Task: estimate the PBEsol result for AlInSc₂O₆ (R3, No. 146).
Answer: energy of mixing from InScO3 and AlScO3 in the R32 structure -8.138 meV/atom